When Ag₂RuW (I-4m2, no. 119) is calculated with DFT (LDA), the electronic DOS in a window of about ±0.2 eV centered on the Fermi energy is 0.621 states/eV per atom and the Fermi velocity averaged over the Fermi surface is 2.900 10⁵ m/s.

When FeRuTiSc (F-43m, no. 216) is calculated with DFT-r2SCAN (remark: doubtful), the electronic DOS in a window of about ±0.2 eV centered on the Fermi energy is 0.855 states/eV per atom, the Fermi velocity averaged over the Fermi surface is 3.472 10⁵ m/s, the spin polarization near the Fermi level is -61.83 % and the maximum atom-resolved spin moment is 1.741 Bohr magnetons.

When K2TiRuO6 (Amm2) is calculated with r2SCAN+SOC, the electronic DOS in a window of about ±0.2 eV centered on the Fermi energy is 0.237 states/eV per atom.

We ran r2SCAN+SOC on Sn₃CuBa (I4mm, no. 107) ((100) in-plane biaxial strain of +0.5%) and found that its electronic DOS in a window of about ±0.2 eV centered on the Fermi energy is 0.241 states/eV per atom.

When NiTe (R-3m, no. 166) (+2% uniaxial deformation along [1-100]) is calculated with rVV10, the electronic DOS in a window of about ±0.2 eV centered on the Fermi energy is 0.758 states/eV per atom, the Fermi velocity averaged over the Fermi surface is 4.565 10⁵ m/s, the E(ε) − E(0) is 1.857 meV atom⁻¹ and the uniaxial stress σ (positive in tension) is 1.274 GPa.

When MoNbN (P4/nmm, no. 129) is calculated with LDA (VWN)+SOC, the electronic DOS in a window of about ±0.2 eV centered on the Fermi energy is 0.304 states/eV per atom.

When Al₂Au₃Sc (P4/mmm, no. 123) is calculated with DFT-r2SCAN, the electronic DOS in a window of about ±0.2 eV centered on the Fermi energy is 0.348 states/eV per atom, the isotropically averaged Drude plasma energy is 6.466 eV, the Drude plasma frequency for light polarized in the basal plane is 6.892 eV, the unscreened plasma frequency along c is 5.514 eV, the mean ρ0 × λ over crystal directions is 11.31 10⁻¹⁶ Ω m² and the basal-plane resistivity scaling figure of merit (ρ0λ) is 10.42 10⁻¹⁶ Ω m².

We ran WC on Ga₃Pd₂ (P-3m1, no. 164) (cell parameters taken from Pd₂Al₃) and found that its electronic DOS in a window of about ±0.2 eV centered on the Fermi energy is 0.283 states/eV per atom.

We ran DFT-PBEsol on Cu₂Ni₃La (Cmmm, no. 65) and found that its electronic DOS in a window of about ±0.2 eV centered on the Fermi energy is 0.600 states/eV per atom, its G_Hill is 60.20 GPa, its VRH Young's modulus is 157.7 GPa, its isotropically averaged Drude plasma energy is 3.857 eV, its mean ρ0 × λ over crystal directions is 13.94 10⁻¹⁶ Ω m² and its Poisson's ratio νH in the Hill approximation is 0.310.

We ran DFT (LDA) on VZr₂HfN₄ (P-6m2, no. 187) and found that its electronic DOS in a window of about ±0.2 eV centered on the Fermi energy is 0.495 states/eV per atom.

We ran DFT-PBEsol on PbVO₂ (R-3m, no. 166) (+2% uniaxial deformation along [11-20]) and found that its electronic DOS in a window of about ±0.2 eV centered on the Fermi energy is 0.865 states/eV per atom, its Fermi velocity averaged over the Fermi surface is 2.365 10⁵ m/s, its spin polarization near the Fermi level is 88.75 %, its maximum atom-resolved spin moment is 1.471 Bohr magnetons, its E(ε) − E(0) is -0.762 meV atom⁻¹ and its uniaxial stress σ (positive in tension) is 1.000 GPa.

We ran SCAN on TaZr₂SiC₄ (P3m1, no. 156) (under biaxial strain of +3% in the (11-20) plane, other dimensions fixed) and found that its electronic DOS in a window of about ±0.2 eV centered on the Fermi energy is 0.411 states/eV per atom.

When Zn₃Zr (Pm-3m, no. 221) is calculated with DFT-HSE06, the electronic DOS in a window of about ±0.2 eV centered on the Fermi energy is 0.535 states/eV per atom and the Fermi velocity averaged over the Fermi surface is 5.364 10⁵ m/s.

When Zn₂GaZr (I4/mmm, no. 139) (cell parameters taken from ZrGaAl₂) is calculated with r2SCAN-L, the electronic DOS in a window of about ±0.2 eV centered on the Fermi energy is 0.749 states/eV per atom and the Fermi velocity averaged over the Fermi surface is 4.467 10⁵ m/s.

We ran DFT (LDA) on ordered Si₂.₅Ge₁.₅C (R3m, no. 160) (under 4 GPa pressure) and found that its electronic DOS in a window of about ±0.2 eV centered on the Fermi energy is 0.159 states/eV per atom.

We ran MS-B86bl on MoNiGe2 (P4mm) and found that its electronic DOS in a window of about ±0.2 eV centered on the Fermi energy is 0.640 states/eV per atom and its Fermi velocity averaged over the Fermi surface is 3.686 10⁵ m/s.

When Zn₂TiSi (P4/mmm, no. 123) (under biaxial strain of +2% in the (001) plane, other dimensions fixed) is calculated with DFT (LDA), the electronic DOS in a window of about ±0.2 eV centered on the Fermi energy is 0.297 states/eV per atom, the Fermi velocity averaged over the Fermi surface is 6.286 10⁵ m/s, the E(ε) − E(0) is 11.10 meV atom⁻¹ and the average of the two in-plane principal stresses (tension taken as positive) is 6.304 GPa.

When AgMo₃ (P2/m, no. 10) is calculated with AM05, the electronic DOS in a window of about ±0.2 eV centered on the Fermi energy is 0.798 states/eV per atom and the Fermi velocity averaged over the Fermi surface is 3.909 10⁵ m/s.

We ran DFT-HSE06 on LuScTe (P4/nmm) and found that its electronic DOS in a window of about ±0.2 eV centered on the Fermi energy is 0.686 states/eV per atom.

When Y3AgGa2 (P4/mmm) is calculated with r2SCAN+D3(BJ), the electronic DOS in a window of about ±0.2 eV centered on the Fermi energy is 0.600 states/eV per atom.

We ran LAK on NiIr₂ (Immm, no. 71) and found that its electronic DOS in a window of about ±0.2 eV centered on the Fermi energy is 1.050 states/eV per atom and its Fermi velocity averaged over the Fermi surface is 3.787 10⁵ m/s.

When CuPt₂Ir (Pmmm, no. 47) is calculated with PBEsol+SOC, the electronic DOS in a window of about ±0.2 eV centered on the Fermi energy is 1.049 states/eV per atom.

We ran DFT-PBEsol on CuFeN (P4/nmm, no. 129) (under 8 GPa pressure) and found that its electronic DOS in a window of about ±0.2 eV centered on the Fermi energy is 0.813 states/eV per atom, its spin polarization near the Fermi level is -46.80 % and its maximum atom-resolved spin moment is 1.666 Bohr magnetons.

When LuRhAu2 (P4/mmm) is calculated with BEEF-vdW, the electronic DOS in a window of about ±0.2 eV centered on the Fermi energy is 0.148 states/eV per atom, the G_Hill is 50.15 GPa, the VRH Young's modulus is 132.6 GPa, the C11 is 182.4 GPa, the C12 is 89.66 GPa and the C13 is 100.2 GPa.

When TbSBr (Pmmn, no. 59) is calculated with rVV10 (remark: not the ground state), the electronic DOS in a window of about ±0.2 eV centered on the Fermi energy is 1.862 states/eV per atom, the spin polarization near the Fermi level is -100 % and the maximum atom-resolved spin moment is 5.869 Bohr magnetons.

When InAgAuPd (I-4m2, no. 119) ((100) in-plane biaxial strain of -2.4%) is calculated with optB86b-vdW, the electronic DOS in a window of about ±0.2 eV centered on the Fermi energy is 0.364 states/eV per atom and the Fermi velocity averaged over the Fermi surface is 9.928 10⁵ m/s.

When Ir₃Ca₂Si (R-3m, no. 166) is calculated with vdW-DF2, the electronic DOS in a window of about ±0.2 eV centered on the Fermi energy is 0.621 states/eV per atom.

When AgIrCaBaN (Imma, no. 74) ((001) in-plane biaxial strain of +1%) is calculated with AM05, the electronic DOS in a window of about ±0.2 eV centered on the Fermi energy is 0.423 states/eV per atom.

We ran r2SCAN+SOC on Y2Ir2Cu (Immm) (-1.5% uniaxial strain along [010]) and found that its electronic DOS in a window of about ±0.2 eV centered on the Fermi energy is 0.624 states/eV per atom, its E(ε) − E(0) is 1.744 meV atom⁻¹ and its uniaxial stress σ (positive in tension) is -1.917 GPa.

When ordered RuGa₀.₅Al₀.₅ (Fm-3m, no. 225) is calculated with HISS, the electronic DOS in a window of about ±0.2 eV centered on the Fermi energy is 0.568 states/eV per atom and the Fermi velocity averaged over the Fermi surface is 6.879 10⁵ m/s.

When Hf2TaSe4Te2 (P3m1) (+0.5% uniaxial strain along [1-100]) is calculated with r2SCAN+D3(BJ)-ATM, the electronic DOS in a window of about ±0.2 eV centered on the Fermi energy is 0.349 states/eV per atom, the E(ε) − E(0) is 0.203 meV atom⁻¹ and the uniaxial stress σ (positive in tension) is 0.503 GPa.

When SnAu₈ (I4/mmm, no. 139) is calculated with DFT-HSE06 (remark: doubtful), the electronic DOS in a window of about ±0.2 eV centered on the Fermi energy is 0.224 states/eV per atom.